We ran DFT (r2SCAN) on BaSrOTe [P4/nmm] and found that its mass density is 5.13 g/cm³, its energy above the convex hull of competing phases is 49 meV/atom and its energy of cohesion is 4.73 eV per atom.

When YNi3B2 [P6/mmm, #191] is calculated with DFT (r2SCAN), the mass density is 7.19 g/cm³, the energy above the convex hull of competing phases is 73 meV/atom, the energy of cohesion is 5.53 eV per atom and the D(E_F) is 0.62 per eV per atom.

When tantalum (Ta) [I-43m, #217] is calculated with DFT (r2SCAN), the mass density is 16.25 g/cm³, the energy of cohesion is 7.87 eV per atom and the D(E_F) is 0.492 per eV per atom. When Ta (Im-3m) is measured, the cohesive energy is 185 kcal/mol (298 K). When Ta (cubic, Im-3m) is measured, the density is 16.6 g/cm³.

When Cs4Ti3Cl10 [Cmce] is calculated with r2SCAN+U, the heat of formation is -2.10 eV per atom.

When Nb3Pd [Pm-3n] is calculated with DFT (r2SCAN), the bulk modulus B_0 is 195 GPa.

When interstitial H in HgZn3Te4 [I-42m] is calculated with the study of a defect (r2SCAN, against HSE06's band edges), the defect formation energy for a midgap Fermi level, minimized over the allowed atomic chemical potentials is 1.82 eV.

We ran DFT (r2SCAN) on Pt2FeAl [Pmmn, #59] and found that its cell volume per atom is 14.2 Å³/atom.

We ran r2SCAN+rVV10 on GeSi5C6 [P31m, #157] and found that its modulus of elasticity in shear is 194 GPa and its modulus of elasticity in tension is 452 GPa.

When the (01-11) surface plane of LiPd2Al3 [P-3m1, #164] is calculated with DFT (r2SCAN), the workfunction is 3.80 eV.

We ran DFT (r2SCAN) on Bi4Sc3InO16 [P2, #3] and found that its heat of formation is -1.93 eV per atom.

We ran r2SCAN+rVV10 on the (210) surface plane of ordered In0.25Al0.75Sb [P-43m, #215] and found that its E_surf is 0.83 J m⁻².

When the (100) surface plane of SmRu2Si2 [P2_1/m, #11] is calculated with DFT (r2SCAN), the E_surf is 1.81 J m⁻².